CaPdTe (P6_3mc) by GGA-PBE → ΔE_f -1.08 eV/atom
Gd(TeO3)F (P2_1/m) by r²SCAN → ΔE_f -2.60 eV/atom
CsMgSb (P6_3/mmc) by r²SCAN+rVV10 → calculated minimum vertical gap between the valence and conduction bands 1.25 eV
MgMnP2S6 (C2) by r²SCAN+rVV10 → net spin moment 0.00 μB per atom
V2FeBeAs2 (P-4m2) by r²SCAN+rVV10 → V/N 12.9 Å³/atom
cobalt monohydride (CoH) (P6_3mc) by r²SCAN → ΔE_f 0.20 eV/atom
lithium antimonate (LiSbO3) (Fddd) by r²SCAN → ΔE_f -1.84 eV/atom
HgNpO4 (Cmmm) by r²SCAN → ρ 8.99 g/cm^3, crystal binding energy relative to isolated atoms 4.82 eV/atom
Sc3TcC4 (Immm) by r²SCAN → net spin moment 0.00 μB per atom
tolovkite (IrSbS) (P213) by r²SCAN → ΔE_f -0.59 eV/atom
GePOBr7 (R3) by r²SCAN+D4 → calculated minimum vertical gap between the valence and conduction bands 3.44 eV
Co3Ni (Pnma) by r²SCAN → maximum local magnetic moment 1.96 μB, magnetisation μ_0M 1.69 T, magnitude of the spin polarisation of the Fermi-level density of states 73 %, energy of the lowest non-ferromagnetic order relative to the ferromagnetic state 121 meV per magnetic atom